Rb2LiNbTe4 (Fddd, no. 70)
functional: r²SCAN+rVV10
main component V_zz of the EFG tensor at Te: 1.35 ×10²¹ V/m²
η_Q(Te): 0.58

Ti3Rh2IrGa3 (P-62m, no. 189)
functional: DFT (r2SCAN)
main component V_zz of the EFG tensor at Ga: 8.06 ×10²¹ V/m²
η_Q(Ga): 0.12
absolute value of the nuclear quadrupole coupling constant of gallium: 33.3 MHz
Ga NQR frequency ν_NQR (highest line): 16.7 MHz